{"compound": "BaBOF₃", "space_group": "P2₁/c", "method": "DFT (r2SCAN)", "electronic permittivity by r2SCAN": 2.42}